PtNi3Si2 (space group P-6m2), at 4.5 GPa by WC -> volume 11.7 Å³ per atom
Ta7Mo (space group P4/mmm), -1% biaxial strain in the (001) plane by EAM (force field) -> volume 17.5 Å³ per atom